First-principles data

ωB97X-D3(BJ) run on gaseous SnMe2, name: dimethyltin finished: charge on the Sn atom from Hirshfeld population analysis (HPA) = 0.35 e, stockholder (Hirshfeld) charge on each methyl ligand = -0.18 e
ωB97X-D3(BJ) run on gaseous SnMe(NH2)⁺, doublet, cation of: amido(methyl)tin finished: charge on the Sn atom from Hirshfeld population analysis (HPA) = 0.84 e, charge on the methyl ligand from Hirshfeld population analysis = 0.15 e, Hirshfeld charge of the amido ligand = 0.01 e, Hirshfeld spin on Sn = 0.62, CH3 spin population (Hirshfeld) = 0.32, Hirshfeld spin density on the amido ligand = 0.06
ωB97X-D3(BJ) run on gaseous Sn(NEtMe), name: (ethylmethylamido)tin finished: charge on the Sn atom from Hirshfeld population analysis (HPA) = 0.15 e, NMeEt ligand charge (Hirshfeld) = -0.14 e, Hirshfeld spin on Sn = 0.92, NEtMe spin population (Hirshfeld) = 0.08
ωB97X-D3(BJ) run on gaseous Sn(OAc), name: (acetato)tin finished: charge on the Sn atom from Hirshfeld population analysis (HPA) = 0.27 e, Hirshfeld charge on the acetato ligand = -0.27 e, Hirshfeld spin on Sn = 0.93, Hirshfeld spin population on the acetato ligand = 0.08
ωB97X-D3(BJ) run on gaseous SnCl3(OtBu), name: (tert-butoxo)trichlorotin finished: charge on the Sn atom from Hirshfeld population analysis (HPA) = 0.61 e, Hirshfeld atomic charge of each Cl = -0.16 e, net charge on the t-BuO group from Hirshfeld population analysis = -0.13 e
ωB97X-D3(BJ) run on gaseous SnBr3I⁻, doublet, anion of: tribromoiodotin finished: charge on the Sn atom from Hirshfeld population analysis (HPA) = 0.26 e, min. signed Hirshfeld charge on one Br atom = -0.34 e, maximum Hirshfeld partial charge among the Br atoms = -0.29 e, charge on the I atom from Hirshfeld population analysis (HPA) = -0.33 e, Hirshfeld spin on Sn = 0.28, lowest Hirshfeld spin population on a single Br atom = 0.09
ωB97X-D3(BJ) run on gaseous Sn(OH), name: hydroxotin finished: charge on the Sn atom from Hirshfeld population analysis (HPA) = 0.25 e, sum of Hirshfeld atomic charges over the OH ligand = -0.25 e, Hirshfeld spin on Sn = 0.94, Hirshfeld fragment spin population ρ_spin of the hydroxo ligand = 0.05
ωB97X-D3(BJ) run on gaseous SnMe3(SMe)⁺, doublet, cation of: (methanethiolato)trimethyltin finished: charge on the Sn atom from Hirshfeld population analysis (HPA) = 0.59 e, stockholder (Hirshfeld) charge on each methyl ligand = -0.01 e, Hirshfeld charge on the methanethiolato ligand = 0.45 e, Hirshfeld spin on Sn = 0.02, unpaired spin population on each methyl ligand from Hirshfeld analysis = 0.02, Hirshfeld spin population on the methanethiolato ligand = 0.95
ωB97X-D3(BJ) run on gaseous SnMe3(NCO), name: (isocyanato)trimethyltin finished: charge on the Sn atom from Hirshfeld population analysis (HPA) = 0.62 e, stockholder (Hirshfeld) charge on each methyl ligand = -0.09 e, Hirshfeld charge on the isocyanato ligand = -0.36 e
ωB97X-D3(BJ) run on gaseous Sn(OAc)⁻, triplet, rearranged, anion of: (acetato)tin finished: charge on the Sn atom from Hirshfeld population analysis (HPA) = -0.42 e, Hirshfeld spin on Sn = 1.89
ωB97X-D3(BJ) run on gaseous Sn(allyl)2⁻, doublet, rearranged, anion of: bis(allyl)tin finished: charge on the Sn atom from Hirshfeld population analysis (HPA) = -0.20 e, Hirshfeld spin on Sn = 0.83
ωB97X-D3(BJ) run on gaseous Sn(vinyl)2⁺, doublet, cation of: divinyltin finished: charge on the Sn atom from Hirshfeld population analysis (HPA) = 0.80 e, Hirshfeld charge on each vinyl ligand = 0.10 e, Hirshfeld spin on Sn = 0.66, Hirshfeld spin population on each vinyl ligand = 0.17
ωB97X-D3(BJ) run on gaseous SnH(NMe2)2, name: bis(dimethylamido)hydridotin finished: charge on the Sn atom from Hirshfeld population analysis (HPA) = 0.36 e, Hirshfeld partial charge on the terminal hydrogen bound to the central tin = -0.10 e, minimum Hirshfeld charge of any NMe2 ligand = -0.15 e, highest net Hirshfeld charge of any dimethylamide ligand = -0.12 e, Hirshfeld spin on Sn = 0.52, Hirshfeld spin on the terminal H bound directly to the central Sn = 0.10
ωB97X-D3(BJ) run on gaseous SnMe3(O2CH)⁻, doublet, rearranged, anion of: (formato)trimethyltin finished: charge on the Sn atom from Hirshfeld population analysis (HPA) = 0.34 e, Hirshfeld spin on Sn = 0.59
ωB97X-D3(BJ) run on gaseous SnEtCl3, name: trichloro(ethyl)tin finished: charge on the Sn atom from Hirshfeld population analysis (HPA) = 0.55 e, Hirshfeld charge of the ethyl ligand = 0.00 e, Hirshfeld atomic charge of each Cl = -0.18 e
ωB97X-D3(BJ) run on gaseous SnMe3(GeH3), name: (germyl)trimethyltin finished: charge on the Sn atom from Hirshfeld population analysis (HPA) = 0.42 e, stockholder (Hirshfeld) charge on each methyl ligand = -0.12 e, Hirshfeld charge on the germyl ligand = -0.07 e